Simulation summary

At the r²SCAN+rVV10 level, a single B adatom on Au(100) (remark: the saddle lies beneath the surface) shows a shortest adatom–Au bond length at the saddle point of the hop with the lowest activation energy of 2.01 Å, a saddle-point height over the outermost atom of the clean surface, lowest-energy hopping path of -0.46 Å, a QTAIM (Bader) charge at the saddle point of the lowest-barrier hop of 0.76 e and an absolute Hirshfeld spin moment of the adatom at the saddle point of the easiest hop of 0.00 μ_B.